Simulation summary

Q: What does DFT (r2SCAN) give for the (11-20) surface of HfV3C4 [R-3m] (4.5 Å film)?
A: The average distance from each atom to its closest neighbor is 2.038 Å, the vertical distance between the film's topmost and bottommost nuclei is 3.145 Å and the minimum atomic pair distance r_min is 1.945 Å.

Task: estimate the DFT (r2SCAN) result for the (100) face of HfCoSi [I4/mmm] (5.5 Å slab).
Answer: average distance from each atom to its closest neighbor 2.397 Å, vertical distance between the film's topmost and bottommost nuclei 4.025 Å and minimum atomic pair distance r_min 2.289 Å

Q: What does DFT-PBEsol give for the (001) face of RhCo3Ni2Al6 [C2/m] (18.3 Å slab)?
A: The average distance from each atom to its closest neighbor is 2.444 Å, the vertical distance between the film's topmost and bottommost nuclei is 16.50 Å and the minimum atomic pair distance r_min is 2.379 Å.

Q: What does DFT (r2SCAN) give for the (11-20) face of SrPtGa [P-6m2] (10.8 Å slab)?
A: The average distance from each atom to its closest neighbor is 2.710 Å, the vertical distance between the film's topmost and bottommost nuclei is 8.681 Å and the minimum atomic pair distance r_min is 2.405 Å.

Task: estimate the hybrid DFT (HSE06) result for the (0001) face of Ag2ZrCl6 [R-3] (17.5 Å slab).
Answer: average distance from each atom to its closest neighbor 2.513 Å, vertical distance between the film's topmost and bottommost nuclei 14.80 Å and minimum atomic pair distance r_min 2.402 Å

Task: estimate the DFT (r2SCAN) result for the (100) surface of TaPd2 [Immm] (5.7 Å film).
Answer: average distance from each atom to its closest neighbor 2.651 Å, vertical distance between the film's topmost and bottommost nuclei 4.268 Å and minimum atomic pair distance r_min 2.601 Å

Q: What does DFT (r2SCAN) give for the (100) face of Ca2Mg5Y [I4/mmm] (8.0 Å slab)?
A: The average distance from each atom to its closest neighbor is 3.196 Å, the vertical distance between the film's topmost and bottommost nuclei is 5.741 Å and the minimum atomic pair distance r_min is 3.044 Å.

Q: What does DFT (r2SCAN) give for the (100) surface of Sr6MgAg [I4/mmm] (14.3 Å film)?
A: The average distance from each atom to its closest neighbor is 3.597 Å, the vertical distance between the film's topmost and bottommost nuclei is 11.81 Å and the minimum atomic pair distance r_min is 3.177 Å.

Task: estimate the DFT (r2SCAN) result for the (010) face of dicopper tin trisulfide [Fdd2] (11.4 Å slab).
Answer: average distance from each atom to its closest neighbor 2.291 Å, vertical distance between the film's topmost and bottommost nuclei 9.918 Å and minimum atomic pair distance r_min 2.207 Å

Q: What does hybrid DFT (HSE06) give for the (11-20) face of HgSnSe [P3m1] (10.3 Å slab)?
A: The average distance from each atom to its closest neighbor is 2.823 Å, the vertical distance between the film's topmost and bottommost nuclei is 9.098 Å and the minimum atomic pair distance r_min is 2.692 Å.

Task: estimate the DFT (r2SCAN) result for the (100) face of Hf2ZnSi [P2_1/m] (9.9 Å slab).
Answer: average distance from each atom to its closest neighbor 2.582 Å, vertical distance between the film's topmost and bottommost nuclei 8.955 Å and minimum atomic pair distance r_min 2.411 Å

Q: What does DFT (r2SCAN) give for the (10-10) face of Hf6NiSe2 [P-62m] (19.0 Å slab)?
A: The average distance from each atom to its closest neighbor is 2.697 Å, the vertical distance between the film's topmost and bottommost nuclei is 17.52 Å and the minimum atomic pair distance r_min is 2.503 Å.

Task: estimate the DFT-PBEsol result for the (100) face of CeRh2Sn2 [P4/nmm] (4.4 Å slab).
Answer: average distance from each atom to its closest neighbor 2.717 Å, vertical distance between the film's topmost and bottommost nuclei 3.323 Å and minimum atomic pair distance r_min 2.695 Å

Q: What does r2SCAN+D3(BJ) give for an atomically thin sheet of Hf2S2SeTe [Pm] (1 layer thick)?
A: The average distance from each atom to its closest neighbor is 2.612 Å, the separation of the outermost nuclei along the surface normal is 3.456 Å, the lattice parameter along the a axis is 3.745 Å and the lattice constant b is 6.456 Å.

Q: What does DFT (r2SCAN) give for the (110) face of RuPt4Pd [P4/mmm] (7.7 Å slab)?
A: The average distance from each atom to its closest neighbor is 2.654 Å, the vertical distance between the film's topmost and bottommost nuclei is 5.964 Å and the minimum atomic pair distance r_min is 2.544 Å.

Task: estimate the hybrid DFT (HSE06) result for the (001) face of LaBiO4 [C2/c] (6.2 Å slab).
Answer: average distance from each atom to its closest neighbor 2.115 Å, vertical distance between the film's topmost and bottommost nuclei 5.368 Å and minimum atomic pair distance r_min 2.002 Å

Task: estimate the DFT (r2SCAN) result for the (100) face of CeOs2Si2 [I4/mmm] (6.2 Å slab).
Answer: average distance from each atom to its closest neighbor 2.520 Å, vertical distance between the film's topmost and bottommost nuclei 4.258 Å and minimum atomic pair distance r_min 2.330 Å

Task: estimate the DFT (r2SCAN) result for the (110) face of TiPdNiAl [F-43m] (10.6 Å slab).
Answer: average distance from each atom to its closest neighbor 2.535 Å, vertical distance between the film's topmost and bottommost nuclei 8.596 Å and minimum atomic pair distance r_min 2.421 Å

Task: estimate the DFT (r2SCAN) result for the (100) face of ScPd2In7 [I4/mmm] (6.8 Å slab).
Answer: average distance from each atom to its closest neighbor 2.804 Å, vertical distance between the film's topmost and bottommost nuclei 5.280 Å and minimum atomic pair distance r_min 2.614 Å

Task: estimate the DFT (r2SCAN) result for the (010) face of Hf2Se3 [P2_1/m] (7.3 Å slab).
Answer: average distance from each atom to its closest neighbor 2.577 Å, vertical distance between the film's topmost and bottommost nuclei 6.481 Å and minimum atomic pair distance r_min 2.508 Å

Task: estimate the DFT (r2SCAN) result for the (100) surface of MgAg2Cu [I-4m2] (7.9 Å film).
Answer: average distance from each atom to its closest neighbor 2.717 Å, vertical distance between the film's topmost and bottommost nuclei 6.141 Å and minimum atomic pair distance r_min 2.678 Å

Task: estimate the DFT-PBEsol result for the (010) face of Al6PAs5 [Cm] (6.0 Å slab).
Answer: average distance from each atom to its closest neighbor 2.418 Å, vertical distance between the film's topmost and bottommost nuclei 4.450 Å and minimum atomic pair distance r_min 2.387 Å

Q: What does DFT-PBEsol give for the (11-20) face of Ni3CuAl3 [R3m] (4.0 Å slab)?
A: The average distance from each atom to its closest neighbor is 2.404 Å, the vertical distance between the film's topmost and bottommost nuclei is 3.015 Å and the minimum atomic pair distance r_min is 2.215 Å.

Q: What does DFT (r2SCAN) give for the (11-20) face of lead selenide [P6_3/mmc] (4.2 Å slab)?
A: The average distance from each atom to its closest neighbor is 2.836 Å, the vertical distance between the film's topmost and bottommost nuclei is 1.887 Å and the minimum atomic pair distance r_min is 2.836 Å.